DFT results

Task: estimate the r2SCAN meta-GGA result for diffusion of the Ni self-interstitial along the Σ5 (210)[001] symmetric tilt grain boundary in CsCl-type NiAl (remark: not checked against measurements).
Answer: ΔE_seg (reference: same defect in bulk NiAl, negative = segregation favored) -3.01 eV